First-principles data

Compound; System; Functional; Remark; Cu 2p3/2 core-level binding energy (CLBE, Fermi-level reference, aligned to one measured peak) [eV]; Cu 2p3/2 binding energy shift relative to the substrate peak [eV]; Initial-state contribution to the Cu 2p3/2 core-level shift relative to the substrate peak [eV]; Final-state (screening) contribution to the Cu 2p3/2 binding energy shift from the substrate line [eV]
clean Cu(111); "surface Cu atom (bonded to H and 9 Cu, and to Si of the adsorbate; level with the adsorbate-free surface's top heavy atom; one of 2 alike) beside intact adsorbed SiH3(NMe2), coverage 1.14 per nm²"; r2SCAN ΔSCF on r2SCAN+rVV10 geometries; its lab check passed, but had no case like this; 933.37; 0.57; 0.77; -0.20